Simulation summary

MS2 gives VTaNbC3 (P3m1) a density of states within about 0.4 eV of the Fermi level of 0.388 states/eV per atom. PBE0@PBE gives a two-dimensional structure of berndtite (SnS2) (P-3m1, No. 164) (1-layer) an electron affinity of 4.76 eV. As measured, SnS2 (P-3m1) has an electron affinity of 4.24 eV. DFT (PBEsol) predicts that a Cl-for-Se substitution (Cl_Se) (site 3 of 4) in AlGaP2Se8 (C2, No. 5) (with 6.25% chlorine) has a lattice constant a of 9.039 Å, a lattice constant b of 8.352 Å, a lattice constant c of 8.040 Å, a mean distance from the doped site to its 2 nearest neighbours of 2.549 Å and a change in volume per atom of 1.712 %. DFT (r2SCAN) gives a two-dimensional structure of Bi3SbSe3Te3 (remark: doubtful) an ionization potential of 5.91 eV. HSE06@PBE predicts that a two-dimensional structure of Ge2Sb4Se3Te5 (Cm, No. 8) (1-layer) has a theoretical smallest direct gap of 1.135 eV. DFT-LDA gives a neutral vacancy on the Th sublattice (V_Th) in β-ThCl4 (30-atom host supercell, Cl-rich regime) (remark: doubtful: it includes the strain energy of another functional's geometry) a formation energy of 0.40 eV. hybrid DFT (HSE06) gives Cs2SnGeBrCl5 (Pmmm, No. 47) (remark: doubtful: it includes the strain energy of another functional's geometry) an energy of mixing from Cs2SnGeBr6 and Cs2SnGeCl6 in the P4/mmm structure of -5.142 meV/atom. DFT-LDA predicts that ZrO2 (P42/nmc) has a theoretical band gap of 3.95 eV. As measured, ZrO2 (P42/nmc) has a band gap of 5.8 eV (tetragonal).